Computed values

Task: estimate the PET-MAD-S 1.6 (machine-learned potential) result for BZrN2Cl (space group I-4m2, tetragonal).
Answer: volume 13.8 Å³ per atom